First-principles data

Formula, Symmetry, Method, min. optical phonon freq. at Γ (imag. as negative) [1/cm]
tetragonal MgSc3Ir2, P4/mmm, PET-MAD-S 1.6 (machine-learned potential), 64.67
hexagonal MgAg3Zn3, P6_3/m, PBEsol, 70.85
RhIn2, Fm-3m, PET-MAD-S 1.6 (machine-learned potential), 143.7
tetragonal Cs2AuH5, I4mm, PBEsol, 48.17
tetragonal LaAg2Zn2, I4/mmm, MACE-MPA-0 (machine-learned potential), 66.90
orthorhombic HfIn2, Cmmm, PBEsol, 89.58
tetragonal MgSc5Ir4, P4/mmm, PBEsol, 42.10
cubic Ca8Rh, Fm-3m, PET-OMat-S (machine-learned potential), 58.36
Ba2OHI, C2/m, MACE-MPA-0 (machine-learned potential), 37.35
tetragonal MoCoNi2Si5, I-4m2, PBEsol, 127.4
tetragonal Ba4AgIn, P4/mmm, PBEsol, 22.80
NaLi4NBr2, R-3m, MACE-MPA-0 (machine-learned potential), 67.09
monoclinic Mg2Pd2Ga3, C2/m, MACE-MPA-0 (machine-learned potential), 58.14
tetragonal Ti2Au3, P4/nmm, MACE-MPA-0 (machine-learned potential), 49.73
rhombohedral AuCoS2, R-3m, PET-OMat-S (machine-learned potential), 92.36
monoclinic Pd3InSn, C2/m, SevenNet-0 (machine-learned potential), 36.44
hexagonal ScPtNiGa, P-6m2, PBEsol, 70.26
Ru2ZnO6, P42/mnm, MACE-MPA-0 (machine-learned potential), 90.70
orthorhombic Y5SbBi4, Immm, PBEsol, 40.33
monoclinic Ti3V2N4, C2/m, PET-OMat-S (machine-learned potential), 153.8
monoclinic La6GeSe5, C2/m, PET-OMAD-S (machine-learned potential), 62.86
orthorhombic SrCuMnSe3, Cmcm, PBEsol, 39.68
cubic RuAl12, Im-3, PET-OMat-S (machine-learned potential), 145.2
KGeH3, P21/m, PBEsol, 63.73